Computed values

[r2SCAN meta-GGA] Cu [Fm-3m], complex of two manganese atoms replacing two copper atoms, 108-site supercell, 4.39 Å apart, on lattice sites 4.37 Å apart, sharing 2 host neighbours, parallel moments: magnetic moment on the Mn atom = 3.92 μ_B